{"formula": "CH3CH2CH2CH/Ni2Al3(10-11) (Al-terminated)", "xc": "rev-vdW-DF2", "shortest bond from adsorbate C to surface Al [Å]": 2.03, "longest C-C bond length within the adsorbate [Å]": 1.53}